r²SCAN gives In on P's site in zinc-blende InP [F-43m] (charge +4) (remark: such values missed their lab check, which had only other elements; one k-point can split like atoms by about 0.3 eV) a P 2p binding-energy shift from the defect-free crystal in the initial-state approximation (average of 3 atoms 5.0 Å from the defect center) of 0.95 eV.